First-principles data

formula	symmetry	system	method	remark	result	observed
Hg1 Mg1 Te2	P63mc, no. 186	-	PBE	-	minimum optical phonon frequency ω_min at the Γ point (imaginary modes negative) 17.87 1/cm	-
As1 In3 P1 Sb1	Imm2, no. 44	-	PBEsol	-	minimum optical phonon frequency ω_min at the Γ point (imaginary modes negative) 38.95 1/cm	-
Ag3 In1	P-3m1, no. 164	(0001) plane strained biaxially by +2.4%, remaining dimensions unchanged	LDA	-	minimum optical phonon frequency ω_min at the Γ point (imaginary modes negative) 50.19 1/cm	-
Al2 O6 Sc1 Y1	P-3m1, no. 164	-	MACE-MPA-0+D3(BJ) (machine-learned potential)	-	minimum optical phonon frequency ω_min at the Γ point (imaginary modes negative) 122.5 1/cm	-
cotunnite-type plumbous fluoride	-	(001) plane strained biaxially by +3.6%, remaining dimensions unchanged	PBEsol	-	minimum optical phonon frequency ω_min at the Γ point (imaginary modes negative) 26.94 1/cm; direction-averaged optical dielectric constant 3.536; orientationally averaged refractive index in the long-wavelength limit 1.881	unstrained PbF2 (Pnma): refractive index 1.847 (at 589 nm, 9-coordinate polymorph); unstrained PbF2 (fluorite, Fm-3m): electronic permittivity 2.9 (approximate value)
Ni1 Ru1 Si2 Ti2	R-3m, no. 166	-	PET-OMat-S (machine-learned potential)	-	minimum optical phonon frequency ω_min at the Γ point (imaginary modes negative) 136.7 1/cm	-
LiFePO4	R-3	-	PET-OMat-S (machine-learned potential)	not the ground state	minimum optical phonon frequency ω_min at the Γ point (imaginary modes negative) 94.36 1/cm	-
Ga2 Ge1 Se2 Te2	I-4m2, no. 119	-	SevenNet-0 (machine-learned potential)	-	minimum optical phonon frequency ω_min at the Γ point (imaginary modes negative) -102.4 1/cm	-
titanium orthosilicate	F-43m, no. 216	-	LDA+U	-	minimum optical phonon frequency ω_min at the Γ point (imaginary modes negative) -32.65 1/cm	-
K3Au3Sb2	R-3m	-1.5% uniaxial strain along [0001]	PET-OMat-S (machine-learned potential)	-	minimum optical phonon frequency ω_min at the Γ point (imaginary modes negative) 24.90 1/cm	-
Ge1 Si12 Sn1	R3m, no. 160	-	PET-MAD-S 1.6 (machine-learned potential)	-	minimum optical phonon frequency ω_min at the Γ point (imaginary modes negative) 45.32 1/cm	-
RuCoAl2	P4/mmm	-	LDA	-	minimum optical phonon frequency ω_min at the Γ point (imaginary modes negative) 185.6 1/cm	-
C2 Re5 Sc1 Sn2	I4/mmm, no. 139	-	PBEsol	-	minimum optical phonon frequency ω_min at the Γ point (imaginary modes negative) -137.6 1/cm	-
Ge1 Na2 O4 Zn1	Pmm2, no. 25	-	PBEsol	-	minimum optical phonon frequency ω_min at the Γ point (imaginary modes negative) -286.3 1/cm	-
NiAs-type MnSe	P63/mmc	+3% biaxial strain in the (0001) plane, other dimensions held	SevenNet-l3i5 (machine-learned potential)	-	minimum optical phonon frequency ω_min at the Γ point (imaginary modes negative) 95.79 1/cm	-
Ga4Te2SeS	P3m1	-	PBE+D3(BJ)	-	minimum optical phonon frequency ω_min at the Γ point (imaginary modes negative) 22.36 1/cm	-
Ga7AlP2As6	R3	-	PET-OMat-S+D3(BJ) (machine-learned potential)	-	minimum optical phonon frequency ω_min at the Γ point (imaginary modes negative) 70.29 1/cm	-
Ga1 In1 S1 Se1	P-6m2, no. 187	-3% [0001] uniaxial strain, lateral dimensions fixed	PBE+D3(BJ)	-	minimum optical phonon frequency ω_min at the Γ point (imaginary modes negative) 27.06 1/cm	-
Bi1 Cu4 Li1 O4	C2, no. 5	-	PBEsol	-	minimum optical phonon frequency ω_min at the Γ point (imaginary modes negative) 55.91 1/cm	-
half-Heusler TiNiGe	-	-	PBEsol	-	minimum optical phonon frequency ω_min at the Γ point (imaginary modes negative) 245.9 1/cm; direction-averaged optical dielectric constant 21.69	-
WC-type niobium(III) nitride	-	-	optB88-vdW	-	minimum optical phonon frequency ω_min at the Γ point (imaginary modes negative) 499.5 1/cm	-
Nb1 O4 Sb1	Cmmm, no. 65	under an applied pressure of 4 GPa	PET-OMat-S (machine-learned potential)	-	minimum optical phonon frequency ω_min at the Γ point (imaginary modes negative) -187.5 1/cm	-
Cd1 Se1 Te1 Zn1	R3m, no. 160	+0.8% biaxial strain parallel to (0001)	PBE	-	minimum optical phonon frequency ω_min at the Γ point (imaginary modes negative) 39.44 1/cm	-
niobium(IV) sulfide	-	2D sheet	PBE	-	minimum optical phonon frequency ω_min at the Γ point (imaginary modes negative) 204.2 1/cm	-
Cd1 Pb1 Se1 Te1	R3m, no. 160	+1.6% axial strain in the [0001] direction	LDA	-	minimum optical phonon frequency ω_min at the Γ point (imaginary modes negative) 56.21 1/cm	-
yttrium orthoniobate	P-4m2, no. 115	-	MACE-MPA-0 (machine-learned potential)	-	minimum optical phonon frequency ω_min at the Γ point (imaginary modes negative) -182.6 1/cm	-
cubic perovskite cesium trifluorostannate	-	-	SevenNet-l3i5 (machine-learned potential)	-	minimum optical phonon frequency ω_min at the Γ point (imaginary modes negative) -142.4 1/cm	-
Ba1 O2 Sr1	P4/mmm, no. 123	-	rigid-ion Morse (force field)	-	minimum optical phonon frequency ω_min at the Γ point (imaginary modes negative) 77.79 1/cm	-
Mg2 Pt1 Zn1	P4/mmm, no. 123	-	SevenNet-l3i5 (machine-learned potential)	doubtful: it relaxed to a cell whose proportions differ from the given one's by over 8%	minimum optical phonon frequency ω_min at the Γ point (imaginary modes negative) 73.39 1/cm	-
CaF2	Fm-3m	-1% biaxial strain in the (001) plane	SevenNet-0+D3(BJ) (machine-learned potential)	-	minimum optical phonon frequency ω_min at the Γ point (imaginary modes negative) 227.8 1/cm	-
Ni3 Ru1 Si4	R3, no. 146	-	PET-OMat-S (machine-learned potential)	-	minimum optical phonon frequency ω_min at the Γ point (imaginary modes negative) 143.8 1/cm	-
CaCu5-type SrCu5	P6/mmm, no. 191	-2% biaxial strain parallel to (0001)	PET-OMAD-S (machine-learned potential)	-	minimum optical phonon frequency ω_min at the Γ point (imaginary modes negative) 73.76 1/cm	-